DFT results

## YFeNi in Imma
r2SCAN results
site moments (Y): -0.29 μB
site moments (Fe): 2.68 μB
site moments (Ni): 0.48 μB

## Sr2SnGeSe4 in P2/m, no. 10
r2SCAN+rVV10 results
gap slope with pressure: -18.6 meV/GPa
calculated gap slope with log volume: 0.97 eV
calculated least direct gap slope with log volume: 0.97 eV
hydrostatic bulk modulus: 52.1 GPa